Computed values

Ti2InN MAX phase, [0001] axis strained uniaxially by +3% / PET-OMAD-S (machine-learned potential) / energy relative to the unstrained cell 6.702 meV/atom / uniaxial stress, positive in tension 5.275 GPa
Sr2ZrTiO6 (Fm-3m, No. 225), -2% (111) biaxial strain / rigid-ion Morse (force field) / energy relative to the unstrained cell 11.16 meV/atom / mean in-plane stress, positive in tension -6.972 GPa
Zr3CN2 (P-3m1, No. 164), +1.5% (11-20) biaxial strain / PET-OMat-S (machine-learned potential) / energy relative to the unstrained cell 7.764 meV/atom / mean in-plane stress, positive in tension 6.580 GPa
MgZnO2 (I-42d), -1% biaxial strain in the (100) plane / MACE-MPA-0 (machine-learned potential) / energy relative to the unstrained cell 0.857 meV/atom / mean in-plane stress, positive in tension -1.132 GPa